Calculated properties

orthorhombic Ta2VN5 in Cmcm was studied in DFT-r2SCAN, where its net magnetic moment μ equals 0.0 μB per atom.
cubic CaY6Bi2MgSe6 in Fm-3m was studied in r2SCAN+rVV10, where its V/N equals 26 Å3/atom.
Within strained cells' levels (r2SCAN, without spin-orbit coupling), SnWO4 in Pnna (temperature: 900, bands: hse06, carriers: electrons, doping: 19) is found to have an electron deformation potential of 4.2 eV.
Within r2SCAN+rVV10, monoclinic PbBiHfO4Cl in P21/c is found to have a CB to CB+1 separation ΔE at the CBM k-point of 0.50 eV, a minimum energy spacing between the highest and second-highest valence bands near the band edge of 0.15 eV, a hole effective mass in the lightest direction of 3.73 m0, a largest principal effective mass of holes of 27.49 m0, an energy separation between the VBM and the opposite-spin valence band edge of 0.00 eV and a VB1–VB2 splitting at the VBM of 0.39 eV.